DFT results

Calculations on Ni$_{3}$BaAs$_{2}$ (space group C2/m) with DFT (r2SCAN) yield a density of 7.13 g/cm³, an energy above competing phases of 53 meV/atom, a cohesive energy of 4.19 eV/atom and a states at Fermi level of 0.79 per eV per atom.
With r²SCAN+rVV10, we obtain for the (0001) surface of Bi2AsS (space group R-3m) a surface energy of 0.3 J/m2.
Calculations on the (001) CuMoTi$_{2}$ surface (space group P4/mmm) with the study of adsorption in BEEF-vdW (on RPBE's structures) yield a spread of the adsorption energy of CO over BEEF-vdW's ensemble of 0.21 eV.
Calculations on the (102) Cu$_{2}$BiLa$_{3}$O$_{8}$ surface (space group P4mm) with DFT (r2SCAN) yield a surface energy of 0.8 J/m2.
With r²SCAN+rVV10, we obtain for HgCu$_{2}$GeSe$_{3}$S (space group Cm) an energy of formation of -0.3 eV/atom.
Calculations on GaCd$_{2}$AgSe$_{4}$ (space group I$\bar{4}$2m) with DD-RSH-CAM with spin-orbit coupling yield a theoretical excess of the least direct gap over the band gap by DD-RSH-CAM of 0.00 eV.
With DFT (r2SCAN), we obtain for PtNi$_{2}$Y$_{6}$ (space group P$\bar{6}$2m) a net moment of 0.0 μB/atom.
With DFT (r2SCAN), we obtain for CaB$_{2}$C$_{6}$ (space group Amm2) a density of 2.16 g/cm³, an energy above competing phases of 49 meV/atom and a cohesive energy of 6.88 eV/atom.